According to r2SCAN meta-GGA, PtPd2Ca5 (I4/mcm) has a number of 4d electrons per palladium atom in filled states of 9.7, an occupied Pd 4d band center relative to the Fermi level of -3.05 eV, a number of 5d electrons per platinum atom in filled states of 9.5 and an occupied Pt 5d band center relative to the Fermi level of -2.75 eV.